Computed values

We ran PBE+D3(BJ) on triclinic GaIn₂Se₃ in P1 (remark: without LO-TO splitting) and found that its top zone-centre optical mode is 256 cm^-1.

We ran MACE-MPA-0 (machine-learned potential) on LuGaO3 in C2/m (remark: without LO-TO splitting) and found that its top zone-centre optical mode is 675 cm^-1.

When orthorhombic Ni₂PtFe in Pmmm is calculated with EAM (force field) (remark: without LO-TO splitting), the top zone-centre optical mode is 295 cm^-1.

When rhombohedral zinc zirconate in R3c is calculated with MACE-MPA-0+D3(BJ) (machine-learned potential) (remark: without LO-TO splitting), the top zone-centre optical mode is 714 cm^-1.

When tetragonal titanium orthosilicate in I4₁md is calculated with rigid-ion Morse (force field) (remark: without LO-TO splitting), the top zone-centre optical mode is 983 cm^-1.

When trigonal WZrC in P3m1 is calculated with SevenNet-l3i5 (machine-learned potential) (remark: without LO-TO splitting), the top zone-centre optical mode is 472 cm^-1.

We ran SevenNet-l3i5 (machine-learned potential) on Cr2AlAs in P21 (remark: without LO-TO splitting) and found that its top zone-centre optical mode is 363 cm^-1.

We ran SevenNet-l3i5 (machine-learned potential) on ZrVWC2 in R3m (remark: without LO-TO splitting) and found that its top zone-centre optical mode is 516 cm^-1.

When monoclinic ZnCdMgO₃ in P2₁/m is calculated with GGA-PBEsol (remark: without LO-TO splitting), the top zone-centre optical mode is 529 cm^-1.

When monoclinic Al₆NbTa in C2/m is calculated with MACE-MPA-0 (machine-learned potential) (remark: without LO-TO splitting), the top zone-centre optical mode is 371 cm^-1.

When HfTaSi2 in R-3m is calculated with MACE-MPA-0 (machine-learned potential) (remark: without LO-TO splitting), the top zone-centre optical mode is 342 cm^-1.

When monoclinic In₂Sc₃N₅ in C2/m is calculated with PET-MAD-S 1.6 (machine-learned potential) (remark: without LO-TO splitting), the top zone-centre optical mode is 602 cm^-1.

We ran PET-OMat-S (machine-learned potential) on monoclinic NiPtGeSi in P2₁/m (remark: without LO-TO splitting) and found that its top zone-centre optical mode is 385 cm^-1.

We ran PBE+D3(BJ) on trigonal In₂SeS in P-3m1 (remark: without LO-TO splitting) and found that its top zone-centre optical mode is 273 cm^-1.

We ran DFT-LDA on orthorhombic Cs₃HF₂ in Immm (remark: without LO-TO splitting) and found that its top zone-centre optical mode is 633 cm^-1.

When orthorhombic TiZrSi₂ in Pmn2₁ is calculated with PET-OMat-S (machine-learned potential) (remark: without LO-TO splitting), the top zone-centre optical mode is 410 cm^-1.